First-principles data

revTPSS run on BaV4O6 in P4/mmm (remark: doubtful: it includes the strain energy of another functional's geometry) finished: formation energy = -2.38 eV/atom
HISS run on C18H12N2O2 in C2, at 6 gigapascals finished: theoretical band gap = 3.70 eV
LDA (VWN) run on VCuCd2 in P4/mmm (remark: not the ground state) finished: density of states within about 0.2 eV of the Fermi level = 0.910 states/eV per atom, mean Fermi velocity = 2.781 10⁵ m/s, spin polarisation near the Fermi level = -20.80 %, largest spin moment on one atom = 1.502 μB
DFT (PBEsol) run on Sc3CoPt2 in P4/mmm, +1.5% biaxial strain in the (001) plane, other dimensions held (remark: doubtful) finished: spin polarisation near the Fermi level = -4.59 %, largest spin moment on one atom = 0.656 μB
PET-OMat-S (machine-learned potential) run on Rh2VAl in Fm-3m finished: formation energy = -0.64 eV/atom
r2SCAN meta-GGA run on Mg2Hg3S4Se in I-4m2 finished: elastic constant C33 = 65.20 GPa, elastic constant C44 = 24.60 GPa, Poisson's ratio (Hill average) = 0.361, longitudinal speed of sound in a polycrystal = 3.679 km/s, transverse speed of sound in a polycrystal = 1.716 km/s, elastic Debye temperature = 195.7 K
PET-OMat-S (machine-learned potential) run on Pb3Hg2Zn3S8 in P3m1 finished: formation energy = -0.42 eV/atom
r2SCANh run on Cu2SiTe3 in Cc finished: theoretical smallest direct gap = 1.057 eV
DFT (PBEsol) run on Pt5Ni in Cmmm (remark: doubtful: two programs disagree under PBEsol) finished: extinction coefficient at 589 nm = 5.015
WC run on Sc2MoO6 in I-42m finished: bulk modulus = 161 GPa
r2SCAN meta-GGA run on Ga3Te4 in C2/m finished: density of states within about 0.2 eV of the Fermi level = 0.233 states/eV per atom
HSE12 run on AsOF in P21, (010) biaxial strain, ε = -1% finished: theoretical band gap = 5.36 eV
PET-OMat-S (machine-learned potential) run on nickel titanate (NiTiO3) in R32, ordered, space group R32, 75% unlike pairs finished: energy relative to the R-3 order with 25% unlike pairs = 45.36 meV/atom
r2SCAN+rVV10 run on alpha-germanium selenide in Pnma, +1.5% strain applied along the [010] axis finished: longest distance from Se to its first shell of neighbours = 2.575 Å, mean transverse strain = -0.693 %
DFT-LDA run on Sr2Pd3Ag4 in Fmmm finished: density of states within about 0.2 eV of the Fermi level = 0.315 states/eV per atom
TASK run on TaW2Al5 in P4/mmm finished: density of states within about 0.2 eV of the Fermi level = 0.538 states/eV per atom
DFT (PBEsol) run on FeCo in R-3m, constrained to the FePt lattice finished: net magnetic moment = 2.24 μB/atom; vs measured: unstrained FeCo (ordered CsCl type, Pm-3m): saturation moment per atom = 2.5 μB (298 K, atomically ordered, approximate value)
SevenNet-0 (machine-learned potential) run on Pd8Zn3 in C2/m finished: formation energy = -0.36 eV/atom
SevenNet-l3i5 (machine-learned potential) run on Sc5RhAu4 in P4/mmm (remark: without LO-TO splitting) finished: highest zone-center phonon frequency = 241 cm-1
SevenNet-l3i5 (machine-learned potential) run on In7PBi4Sb2 in R3m finished: volume = 37.4 Å³/atom
PBE0@PBE run on GeSi7 in P-4m2 finished: theoretical smallest direct gap = 1.830 eV
PET-OMat-S (machine-learned potential) run on rhombohedral Bi in R-3m, +1.5% uniaxial strain along [11-20], other dimensions held finished: energy relative to the unstrained cell = 1.501 meV/atom, uniaxial stress, positive in tension = 0.881 GPa
r2SCAN meta-GGA run on Ag5Cu3 in P2/m, (001) biaxial strain, ε = +1.6% finished: volume = 15.3 Å³/atom
r2SCAN meta-GGA run on Ag7Ga in Pmmm finished: volume = 17.2 Å³/atom